amorphous InGaZnO_x (In/Ga/Zn molar ratio 4/1/1), In atom (bonded to 5 O at 2.06 to 2.25 Å), quenched structure 2, no defects
functional: DFT-r2SCAN
remark: such values missed their lab check, which had only other elements; a learned potential made the glass
QCC C_Q for In-115: -81 MHz
asymmetry parameter of the nuclear quadrupole interaction: 0.09